formula	space group	case	theory	surface energy [J/m²]
(111) Ti6Ga2C surface	Fm-3m, cubic	top layer Ti3Ga, then C	r2SCAN	1.83
(100) Sr2Fe3O3Se2 surface	Pbam, orthorhombic	top layer O, then Fe and SrSe	r2SCAN	0.86
(100) Nb4FeSi surface	P4/mcc, tetragonal	top layer a half layer of Si, then Nb	r2SCAN	2.65
(10-1) strontium dicarbide-II surface	-	top layer C, then Sr	r2SCAN	0.42